Simulation summary

Crystal & Case & Functional & Remark & Result \\
\hline
t-BaTiO$_{3}$(001) (space group P4mm) between VN(001) electrodes in short circuit & 16 cation planes thick, ending in TiO2 below and BaO above, rock-salt VN strained to fit the film, abrupt single-domain model, at the top electrode & spin-polarized r2SCAN+rVV10 on geometries relaxed without spin & the same calculation in r2SCAN+rVV10 missed its lab check; carriers spilled into the film in r2SCAN+rVV10, so barriers and fields reflect a pinned band edge, not the interface; includes any change in the interface's bonding & switching-induced shift of the electron injection barrier (P away from minus toward the electrode) -0.33 eV \\
ferroelectric o-phase (Pca21) Hf$_{0.5}$Zr$_{0.5}$O$_{2}$ (001) layer between two grounded Ti-terminated TiN (111) contacts & 8 cation planes thick, ordered alloy, rock-salt TiN strained to fit the film, abrupt single-domain model, polarization counted from cubic fluorite, with 1/2 O removed and 1/2 F added for each outermost cation at its top interface, at the bottom electrode & PBEsol on r2SCAN+rVV10 geometries & the same calculation in r2SCAN+rVV10 missed its lab check; includes any change in the interface's bonding & switching-induced shift of the electron injection barrier (P away from minus toward the electrode) 0.42 eV \\
Hf$_{0.5}$Zr$_{0.5}$O$_{2}$(001) thin-film capacitor (polar Pca21 phase, VO$_{2}$-terminated SrVO$_{3}$(001) electrodes, short-circuited) & 8 cation planes thick, ordered alloy, cubic perovskite SrVO3 strained to fit the film, abrupt single-domain model, polarization counted from cubic fluorite & spin-polarized r2SCAN+rVV10 on geometries relaxed without spin & the same calculation in r2SCAN+rVV10 missed its lab check; the electrode is strained by up to 6.8%; an electrode reconstructed; sensitive to spin; includes any change in the interface's bonding & switching-induced shift of the electron injection barrier (P away from minus toward the electrode) -0.63 eV \\
a shorted capacitor of tetragonal (P4mm) PbZr0.5Ti0.5O3 (001) between Ir(001) electrodes & 16 cation planes thick, ending in (Zr,Ti)O2 below and PbO above, ordered alloy, fcc Ir strained to fit the film, abrupt single-domain model, at the bottom electrode & PBEsol with a finer k-mesh on r2SCAN+rVV10 geometries & the same calculation in r2SCAN+rVV10 missed its lab check; a band edge is near the Fermi level in r2SCAN+rVV10, so carriers may spill into the film; includes any change in the interface's bonding & switching-induced shift of the electron injection barrier (P away from minus toward the electrode) 0.88 eV \\
short-circuited TiB$_{2}$(0001)/Ga$_{0.67}$Sc$_{0.33}$N(0001)/TiB$_{2}$(0001) capacitor with a wurtzite film and Ti-terminated electrodes & film of 8 cation planes, ordered alloy, rarer cation arranged in zigzag chains, TiB$_{2}$ in the AlB$_{2}$ structure strained in-plane to the film, one polarization domain & LDA on r2SCAN+rVV10 geometries & the same calculation in r2SCAN+rVV10 missed its lab check; the electrode is strained by up to 5.3%; an interface reacted; rough, as the potential in the film isn't linear; includes any change in the interface's bonding & switching-induced shift of the electron injection barrier (P away from minus toward the electrode) -0.34 eV \\
short-circuited MoN(0001)/Al$_{0.86}$B$_{0.14}$N(0001)/MoN(0001) capacitor with a wurtzite film and N-terminated electrodes & abrupt-interface single-domain slab with 8 cation planes, minority cations forming ordered zigzag chains, film lattice imposed in plane on NiAs-type MoN & RPBE on r2SCAN+rVV10 geometries & the same calculation in r2SCAN+rVV10 missed its lab check; the electrode is strained by up to 6.4%; an electrode reconstructed; sensitive to spin; includes any change in the interface's bonding & switching-induced shift of the electron injection barrier (P away from minus toward the electrode) 1.39 eV \\
zero-bias junction of w-Al$_{0.67}$Sc$_{0.33}$N(0001) with Ti-terminated TiN(111) on both sides & 8 cation planes thick, ordered alloy with zigzag chains of the rarer cation, rock-salt TiN strained to fit the film, abrupt single-domain model, with Nb in place of the metal of the electrode's first plane at its top interface, at the bottom electrode & PBEsol with a finer k-mesh on r2SCAN+rVV10 geometries & the same calculation in r2SCAN+rVV10 missed its lab check; the electrode is strained by up to 5.6%; includes any change in the interface's bonding & switching-induced shift of the electron injection barrier (P away from minus toward the electrode) -0.98 eV \\
Cu(111)/w-ZnO(0001)/Cu(111) capacitor in short circuit & idealized single-domain stack with sharp interfaces, film of 8 cation planes, its in-plane lattice imposed on cubic close-packed Cu & PBEsol with a finer k-mesh on r2SCAN+rVV10 geometries & the same calculation in r2SCAN+rVV10 missed its lab check; sensitive to the k-mesh; a band edge is near the Fermi level in r2SCAN+rVV10, so carriers may spill into the film; includes any change in the interface's bonding & switching-induced shift of the electron injection barrier (P away from minus toward the electrode) -0.27 eV \\
polar o-phase (Pca21) Hf$_{0.5}$Zr$_{0.5}$O$_{2}$(001) with RuAl(110) top and bottom contacts shorted together & 10-cation-plane slab with ordered cations, RuAl in the CsCl structure epitaxially strained to the slab, atomically abrupt contacts, no domain walls, zero of polarization at cubic fluorite & LDA on r2SCAN+rVV10 geometries & the same calculation in r2SCAN+rVV10 missed its lab check; includes any change in the interface's bonding & switching-induced shift of the electron injection barrier (P away from minus toward the electrode) -0.05 eV \\
a shorted capacitor of polar (Pca21) Hf0.5Zr0.5O2 (111) between Ir(111) electrodes & 6 cation planes thick, ordered alloy, fcc Ir strained to fit the film, abrupt single-domain model, polarization counted from cubic fluorite, with 1/2 O removed and 1/2 N added for each outermost cation at its top interface, at the bottom electrode & r2SCAN+rVV10 & this method missed its lab check; includes any change in the interface's bonding & switching-induced shift of the electron injection barrier (P away from minus toward the electrode) -0.19 eV; eff. screening length -0.028 Å \\
shorted FeCAP made of (001)-oriented Pca21 Hf$_{0.5}$Zr$_{0.5}$O$_{2}$ and Mo(110) electrodes & 8 cation planes thick, ordered alloy, bcc Mo strained to fit the film, abrupt single-domain model, polarization counted from cubic fluorite, with Nb in place of the metal of the electrode's first plane at its top interface, at the top electrode & TASK on r2SCAN+rVV10 geometries & the same calculation in r2SCAN+rVV10 missed its lab check; includes any change in the interface's bonding & switching-induced shift of the electron injection barrier (P away from minus toward the electrode) -0.10 eV \\
short-circuited Ru/wz-Zn$_{0.67}$Mg$_{0.33}$O/Ru heterostructure with all layers (0001)-oriented & abrupt-interface single-domain model, film of 8 cation layers, zigzag-chain ordering of the minority cation, hcp Ru coherently strained to the film & PBEsol on r2SCAN+rVV10 geometries & the same calculation in r2SCAN+rVV10 missed its lab check; a band edge is near the Fermi level in r2SCAN+rVV10, so carriers may spill into the film; includes any change in the interface's bonding & switching-induced shift of the electron injection barrier (P away from minus toward the electrode) -0.95 eV \\
short-circuited TiB$_{2}$(0001)/Zn$_{0.67}$Mg$_{0.33}$O(0001)/TiB$_{2}$(0001) capacitor with a wurtzite film and Ti-terminated electrodes & film of 8 cation planes, ordered alloy, rarer cation arranged in zigzag chains, TiB$_{2}$ in the AlB$_{2}$ structure strained in-plane to the film, one polarization domain & r2SCAN+rVV10 & this method missed its lab check; the electrode is strained by up to 7.3%; an interface reacted; carriers spilled into the film in r2SCAN+rVV10, so barriers and fields reflect a pinned band edge, not the interface; includes any change in the interface's bonding & switching-induced shift of the electron injection barrier (P away from minus toward the electrode) -1.74 eV; eff. screening length -0.085 Å \\
shorted FeCAP made of (001)-oriented Pca21 HfO$_{2}$ and Cu(111) electrodes & 8 cation layers, mismatch taken up by straining the fcc Cu, abrupt interfaces, no domain walls, P = 0 taken at cubic fluorite & PBEsol with a finer k-mesh on r2SCAN+rVV10 geometries & the same calculation in r2SCAN+rVV10 missed its lab check; the electrode is strained by up to 5.3%; includes any change in the interface's bonding & switching-induced shift of the electron injection barrier (P away from minus toward the electrode) -0.57 eV \\
shorted FeCAP made of (001)-oriented Pca21 Hf$_{0.5}$Zr$_{0.5}$O$_{2}$ and W(110) electrodes & 8 cation planes thick, ordered alloy, bcc W strained to fit the film, abrupt single-domain model, polarization counted from cubic fluorite, with Pt in place of the metal of the electrode's first plane at its top interface, at the top electrode & RPBE on r2SCAN+rVV10 geometries & the same calculation in r2SCAN+rVV10 missed its lab check; an electrode reconstructed; includes any change in the interface's bonding & switching-induced shift of the electron injection barrier (P away from minus toward the electrode) -0.85 eV \\
shorted FeCAP made of (111)-oriented Pca21 HfO$_{2}$ and Ru(0001) electrodes & 6 cation planes thick, hcp Ru strained to fit the film, abrupt single-domain model, polarization counted from cubic fluorite, with 1 O added for each outermost cation at its top interface, at the top electrode & PBEsol on r2SCAN+rVV10 geometries & the same calculation in r2SCAN+rVV10 missed its lab check; includes any change in the interface's bonding & switching-induced shift of the electron injection barrier (P away from minus toward the electrode) -0.07 eV \\
Mo(110)/w-Al$_{0.67}$Sc$_{0.33}$N(0001)/Mo(110) capacitor in short circuit & 8 cation planes thick, ordered alloy with zigzag chains of the rarer cation, bcc Mo strained to fit the film, single domain, with Y in place of all the outermost cations at its top interface, at the bottom electrode & r2SCAN+rVV10 & this method missed its lab check; an interface reacted; carriers spilled into the film in r2SCAN+rVV10, so barriers and fields reflect a pinned band edge, not the interface; includes any change in the interface's bonding & switching-induced shift of the electron injection barrier (P away from minus toward the electrode) -0.55 eV; eff. screening length -0.021 Å \\
shorted FeCAP made of (001)-oriented Pca21 ZrO$_{2}$ and W(110) electrodes & 8 cation planes thick, bcc W strained to fit the film, abrupt single-domain model, polarization counted from cubic fluorite, with 1 O removed for each outermost cation at its top interface, at the bottom electrode & RPBE on r2SCAN+rVV10 geometries & the same calculation in r2SCAN+rVV10 missed its lab check; includes any change in the interface's bonding & switching-induced shift of the electron injection barrier (P away from minus toward the electrode) -0.49 eV \\
short-circuited capacitor of tetragonal P4mm PbZr$_{0.5}$Ti$_{0.5}$O$_{3}$(001) with Ni-terminated NiAl(001) electrodes & 16 cation planes thick, ending in (Zr,Ti)O2 below and PbO above, ordered alloy, CsCl-type NiAl strained to fit the film, abrupt single-domain model, at the bottom electrode & r2SCAN+rVV10 & this method missed its lab check; carriers spilled into the film in r2SCAN+rVV10, so barriers and fields reflect a pinned band edge, not the interface; includes any change in the interface's bonding & switching-induced shift of the electron injection barrier (P away from minus toward the electrode) 1.51 eV; eff. screening length 0.093 Å \\
a shorted capacitor of polar (Pca21) Hf0.5Zr0.5O2 (001) between Ta-ended TaN(111) electrodes & 8 cation planes thick, ordered alloy, rock-salt TaN strained to fit the film, abrupt single-domain model, polarization counted from cubic fluorite, with 1/2 O removed and 1/2 N added for each outermost cation at its top interface, at the top electrode & spin-polarized r2SCAN+rVV10 on geometries relaxed without spin & the same calculation in r2SCAN+rVV10 missed its lab check; an electrode reconstructed; a band edge is near the Fermi level in r2SCAN+rVV10, so carriers may spill into the film; electrons in the film probably pin an interface's barrier; includes any change in the interface's bonding & switching-induced shift of the electron injection barrier (P away from minus toward the electrode) 1.17 eV \\
short-circuited WSi$_{2}$(001)/Hf$_{0.5}$Zr$_{0.5}$O$_{2}$(001)/WSi$_{2}$(001) capacitor with a ferroelectric Pca2_1 film and Si-terminated electrodes & 8 cation planes thick, ordered alloy, tetragonal WSi2 strained to fit the film, abrupt single-domain model, polarization counted from cubic fluorite & r2SCAN+rVV10 & this method missed its lab check; includes any change in the interface's bonding & switching-induced shift of the electron injection barrier (P away from minus toward the electrode) -0.90 eV; eff. screening length -0.061 Å \\
short-circuited CoSi$_{2}$(001)/Hf$_{0.5}$Zr$_{0.5}$O$_{2}$(001)/CoSi$_{2}$(001) capacitor with a ferroelectric Pca2_1 film and Si-terminated electrodes & 8 cation planes thick, ordered alloy, fluorite-type CoSi2 strained to fit the film, abrupt single-domain model, polarization counted from cubic fluorite, with 1/2 O added for each outermost cation at its top interface, at the top electrode & RPBE on r2SCAN+rVV10 geometries & the same calculation in r2SCAN+rVV10 missed its lab check; the electrode is strained by up to 5.1%; includes any change in the interface's bonding & switching-induced shift of the electron injection barrier (P away from minus toward the electrode) 1.36 eV \\
shorted capacitor of polar (Pca21) Hf0.5Zr0.5O2 (001) on Ti-ended TiN(111) and under Pd(111) & 8 cation planes thick, ordered alloy, rock-salt TiN and fcc Pd strained to fit the film, abrupt single-domain model, polarization counted from cubic fluorite, at the top electrode & PBEsol with a finer k-mesh on r2SCAN+rVV10 geometries & the same calculation in r2SCAN+rVV10 missed its lab check; the top electrode is strained by up to 5.4%; includes any change in the interface's bonding & switching-induced shift of the electron injection barrier (P away from minus toward the electrode) -1.20 eV \\
ferroelectric o-phase (Pca21) Hf$_{0.5}$Zr$_{0.5}$O$_{2}$ (001) layer between two grounded O-terminated IrO$_{2}$ (100) contacts & 8 cation planes thick, ordered alloy, rutile IrO2 strained to fit the film, abrupt single-domain model, polarization counted from cubic fluorite, with 1/2 O removed and 1/2 F added for each outermost cation at its top interface, at the bottom electrode & PBEsol with a finer k-mesh on r2SCAN+rVV10 geometries & the same calculation in r2SCAN+rVV10 missed its lab check; an electrode reconstructed; includes any change in the interface's bonding & switching-induced shift of the electron injection barrier (P away from minus toward the electrode) 1.92 eV \\
shorted FeCAP made of (001)-oriented Pca21 Hf$_{0.5}$Zr$_{0.5}$O$_{2}$ and Pd(110) electrodes & single-domain ordered-alloy film of 8 cation layers, abrupt interfaces, fcc-Pd coherently strained to the film, cubic fluorite as the polarization reference & r2SCAN+rVV10 & this method missed its lab check; an electrode reconstructed; includes any change in the interface's bonding & switching-induced shift of the electron injection barrier (P away from minus toward the electrode) -0.48 eV; eff. screening length -0.035 Å \\
ferroelectric o-phase (Pca21) Hf$_{0.5}$Zr$_{0.5}$O$_{2}$ (001) layer between two grounded O-terminated RuO$_{2}$ (100) contacts & 8 cation planes thick, ordered alloy, rutile RuO2 strained to fit the film, abrupt single-domain model, polarization counted from cubic fluorite, with 1/2 O removed and 1/2 N added for each outermost cation at its top interface, at the bottom electrode & RPBE on r2SCAN+rVV10 geometries & the same calculation in r2SCAN+rVV10 missed its lab check; an electrode reconstructed; sensitive to spin; includes any change in the interface's bonding & switching-induced shift of the electron injection barrier (P away from minus toward the electrode) 1.69 eV \\
shorted FeCAP made of (001)-oriented Pca21 HfO$_{2}$ and Mo(110) electrodes & 8 cation planes thick, bcc Mo strained to fit the film, abrupt single-domain model, polarization counted from cubic fluorite, with 1/2 N added for each outermost cation at its top interface, at the bottom electrode & PBEsol with a finer k-mesh on r2SCAN+rVV10 geometries & the same calculation in r2SCAN+rVV10 missed its lab check; includes any change in the interface's bonding & switching-induced shift of the electron injection barrier (P away from minus toward the electrode) -0.47 eV \\
ferroelectric o-phase (Pca21) ZrO$_{2}$ (001) layer between two grounded Ti-terminated TiN (111) contacts & 8 cation planes thick, rock-salt TiN strained to fit the film, abrupt single-domain model, polarization counted from cubic fluorite, with 1/2 O added and 1/2 H added for each outermost cation at its top interface, at the top electrode & PBEsol on r2SCAN+rVV10 geometries & the same calculation in r2SCAN+rVV10 missed its lab check; a band edge is near the Fermi level in r2SCAN+rVV10, so carriers may spill into the film; electrons in the film probably pin an interface's barrier; includes any change in the interface's bonding & switching-induced shift of the electron injection barrier (P away from minus toward the electrode) 0.11 eV \\
short-circuited Rh(111)/Hf$_{0.5}$Zr$_{0.5}$O$_{2}$(111)/Rh(111) capacitor with the film in the ferroelectric Pca2_1 phase & 6 cation planes thick, ordered alloy, fcc Rh strained to fit the film, abrupt single-domain model, polarization counted from cubic fluorite, with 1 O added for each outermost cation at its top interface, at the top electrode & r2SCAN+rVV10 & this method missed its lab check; includes any change in the interface's bonding & switching-induced shift of the electron injection barrier (P away from minus toward the electrode) -0.13 eV; eff. screening length -0.018 Å \\
short-circuited capacitor of tetragonal P4mm PbZr$_{0.5}$Ti$_{0.5}$O$_{3}$(001) with Co-terminated CoAl(001) electrodes & 17 cation planes thick, ending in PbO, ordered alloy, CsCl-type CoAl strained to fit the film, abrupt single-domain model & spin-polarized r2SCAN+rVV10 on geometries relaxed without spin & the same calculation in r2SCAN+rVV10 missed its lab check; sensitive to spin; includes any change in the interface's bonding & switching-induced shift of the electron injection barrier (P away from minus toward the electrode) 0.25 eV \\
shorted FeCAP made of (001)-oriented Pca21 ZrO$_{2}$ and Al(111) electrodes & 8 cation layers, mismatch taken up by straining the fcc Al, abrupt interfaces, no domain walls, P = 0 taken at cubic fluorite & r2SCAN+rVV10 & this method missed its lab check; the electrode is strained by up to 6.5%; includes any change in the interface's bonding & switching-induced shift of the electron injection barrier (P away from minus toward the electrode) -0.23 eV; eff. screening length -0.017 Å \\
a shorted capacitor of wurtzite Ga0.67Sc0.33N (0001) between Ta-ended TaC(111) electrodes & 8 cation planes thick, ordered alloy with zigzag chains of the rarer cation, rock-salt TaC strained to fit the film, abrupt single-domain model & LDA on r2SCAN+rVV10 geometries & the same calculation in r2SCAN+rVV10 missed its lab check; includes any change in the interface's bonding & switching-induced shift of the electron injection barrier (P away from minus toward the electrode) 0.75 eV \\